First-principles data

1. LaFeN2 [P3121]: DFT-HSE06 theoretical lowest direct bandgap 2.73 eV
2. tetragonal InSn2Bi [#122]: r2SCAN+rVV10 shortest In–Sn bond length 2.82 angstrom, shortest Sn–Bi bond length 2.95 angstrom
3. monoclinic LaPdScS3 [#11]: DFT-r2SCAN elastic tensor component C11 104 GPa, elastic tensor component C12 54.3 GPa, elastic tensor component C13 78.2 GPa, elastic tensor component C22 166 GPa, elastic tensor component C23 65.7 GPa, elastic tensor component C33 98.7 GPa
4. orthorhombic FrMnCmSe3 [#63]: r2SCAN+rVV10 shifted to the HSE06 gap long-wavelength limit of the optical refractive index n∞ 2.29, high-frequency dielectric constant ε∞ 5.25, RI at 589 nm 2.43, optical anisotropy Δn in the long-wavelength limit 0.171, birefringence at 589 nm 0.241, Abbe coefficient 11
5. trigonal CrMn2 [#164]: DFT-r2SCAN C_abs/V of a small sphere in water (400–700 nm) 15 μm²/μm³, C_abs/V of a small sphere in water (700–1350 nm) 11 μm²/μm³
6. monoclinic CsSb2F7 [#15]: DFT-r2SCAN band gap pressure coefficient 4.1 meV/GPa, theoretical band gap volume deformation potential -0.05 eV, theoretical volume deformation potential of the minimum direct band gap 0.65 eV, B 11.8 GPa
7. rhombohedral AgSn2Sb [#166]: r2SCAN+rVV10 imaginary part of the dielectric constant due to interband transitions at 0.5 eV 179, imaginary part of the dielectric constant due to interband transitions at 0.75 eV 84, imaginary part of the dielectric constant due to interband transitions at 1 eV 43, imaginary part of the dielectric constant due to interband transitions at 1.25 eV 46, imaginary part of the dielectric constant due to interband transitions at 1.5 eV 34, imaginary part of the dielectric constant due to interband transitions at 2 eV 23
8. cubic SrUF6 [#225]: r2SCAN+U spacing between the uppermost valence band and the next one of like spin 0.22 eV
9. FrVOCl4 [C2]: r2SCAN+U+rVV10 elastic tensor component C46 -0.5 GPa
10. FrPd2Sb [Pmmn]: r2SCAN+rVV10 mean imaginary part of the interband dielectric function from 800 to 2500 nm 10
11. orthorhombic Y2Co5Si4 [#69]: DFT-r2SCAN Y 4d orbital occupancy per atom 2.2, EF-referenced center of mass of the occupied Y 4d partial DOS -2.72 eV, Co 3d orbital occupancy per atom 8.0, EF-referenced center of mass of the occupied Co 3d partial DOS -2.15 eV, Si 3p orbital occupancy per atom 2.9, EF-referenced center of mass of the occupied Si 3p partial DOS -3.99 eV
12. monoclinic Tl2UI4Br2 [#12]: DFT-HSE06 max. abs. magnetic moment per U atom (within atomic spheres) 1.95 μB